Computed values

formula, symmetry, case, theory, result
C15 ZrV2, Fd-3m, -, optB86b-vdW, density of states N(E) averaged over approximately E_F ± 0.2 eV 1.843 states/eV per atom
TiWO₄ (titanium tungsten oxide), "Cmmm, #65", +1.2% biaxial strain in the (001) plane, revPBE, density of states N(E) averaged over approximately E_F ± 0.2 eV 0.629 states/eV per atom
PbSiGe₂, "P3m1, #156", -1% biaxial strain in the (11-20) plane, DFT-PBE, density of states N(E) averaged over approximately E_F ± 0.2 eV 0.181 states/eV per atom; strain energy E_s 1.538 meV per atom; mean in-plane stress σ_∥ (positive = tensile) -0.968 GPa
MnCrP2, P-3m1, on the lattice of MnVP2, DFT-PBE, density of states N(E) averaged over approximately E_F ± 0.2 eV 0.680 states/eV per atom; mean magnitude of the group velocity on the Fermi surface 2.641 10⁵ m/s; spin polarisation of the electronic states near the Fermi level -3.02 %; maximum site-projected spin moment 1.820 μB